Calculated properties

Within DFT (r2SCAN), ZrMn<sub>5</sub>Al (No. 62) is found to have a field gradient Vzz (Zr) of -3.79 ×10²¹ V/m², a field gradient's asymmetry (Zr) of 0.50, a quadrupole coupling size (Zr) of 16.1 MHz, a highest NQR line (Zr) of 4.63 MHz, a field gradient Vzz (Al) of 0.97 ×10²¹ V/m² and a field gradient's asymmetry (Al) of 0.59.
Within r2SCAN+rVV10, RbKNaAs (No. 164) is found to have a field gradient Vzz (Rb) of -1.39 ×10²¹ V/m², a field gradient's asymmetry (Rb) of 0.00, a quadrupole coupling size (Rb) of 4.48 MHz, a highest NQR line (Rb) of 2.24 MHz, a field gradient Vzz (K) of -0.83 ×10²¹ V/m² and a field gradient's asymmetry (K) of 0.00.
AgZnRuF6 (P-31c) was studied in DFT (r2SCAN), where its field gradient Vzz (Ag) equals -2.33 ×10²¹ V/m², its field gradient's asymmetry (Ag) equals 0.00, its field gradient Vzz (Zn) equals 2.38 ×10²¹ V/m², its field gradient's asymmetry (Zn) equals 0.00, its quadrupole coupling size (Zn) equals 7.03 MHz and its highest NQR line (Zn) equals 2.11 MHz.
Within r2SCAN+U, Ag4Co2F9 (C2/c) is found to have a field gradient Vzz (Co) of 9.05 ×10²¹ V/m², a field gradient's asymmetry (Co) of 0.84, a quadrupole coupling size (Co) of 91.9 MHz and a highest NQR line (Co) of 18.2 MHz.
Ba<sub>2</sub>Mg<sub>6</sub>Ga<sub>3</sub> (No. 189) was studied in DFT (r2SCAN), where its field gradient Vzz (Ba) equals -1.30 ×10²¹ V/m², its field gradient's asymmetry (Ba) equals 0.00, its quadrupole coupling size (Ba) equals 7.40 MHz, its highest NQR line (Ba) equals 3.70 MHz, its field gradient Vzz (Ga) equals -2.60 ×10²¹ V/m² and its field gradient's asymmetry (Ga) equals 0.13.
TiGa<sub>2</sub> (No. 65) was studied in DFT (r2SCAN), where its field gradient Vzz (Ti) equals 1.58 ×10²¹ V/m², its field gradient's asymmetry (Ti) equals 0.65, its quadrupole coupling size (Ti) equals 9.42 MHz and its highest NQR line (Ti) equals 1.93 MHz.
Within r2SCAN+U, CaFeSiO<sub>4</sub>·H<sub>2</sub>O (No. 9) is found to have a field gradient Vzz (Ca) of 1.35 ×10²¹ V/m², a field gradient's asymmetry (Ca) of 0.89, a quadrupole coupling size (Ca) of 1.33 MHz, a highest NQR line (Ca) of 0.262 MHz, a field gradient Vzz (Fe) of 15.0 ×10²¹ V/m² and a field gradient's asymmetry (Fe) of 0.38.
C<sub>3</sub>H<sub>9</sub>AsN<sub>6</sub>O<sub>4</sub> (No. 2) was studied in r2SCAN+rVV10, where its field gradient Vzz (As) equals -7.47 ×10²¹ V/m², its field gradient's asymmetry (As) equals 0.79, its quadrupole coupling size (As) equals 56.2 MHz and its highest NQR line (As) equals 30.9 MHz.
Within DFT (r2SCAN), Y<sub>4</sub>RhPd<sub>2</sub> (No. 166) is found to have a field gradient Vzz (Rh) of 0.79 ×10²¹ V/m², a field gradient's asymmetry (Rh) of 0.00, a field gradient Vzz (Pd) of -3.14 ×10²¹ V/m², a field gradient's asymmetry (Pd) of 0.00, a quadrupole coupling size (Pd) of 50.1 MHz and a highest NQR line (Pd) of 15.0 MHz.
Within DFT (r2SCAN), CaCu<sub>6</sub>As<sub>4</sub> (No. 139) is found to have a field gradient Vzz (Ca) of -0.02 ×10²¹ V/m².
Ag<sub>3</sub>Cd<sub>2</sub>PuO<sub>6</sub> (No. 12) was studied in r2SCAN+U, where its field gradient Vzz (Cd) equals 5.46 ×10²¹ V/m² and its field gradient's asymmetry (Cd) equals 0.02.
Rb2PbMgCl6 (Fm-3m) was studied in r2SCAN+rVV10, where its field gradient Vzz (Rb) equals 0.00 ×10²¹ V/m², its field gradient Vzz (Pb) equals 0.00 ×10²¹ V/m², its field gradient Vzz (Mg) equals 0.00 ×10²¹ V/m², its field gradient Vzz (Cl) equals 7.35 ×10²¹ V/m², its field gradient's asymmetry (Cl) equals 0.00 and its quadrupole coupling size (Cl) equals 14.5 MHz.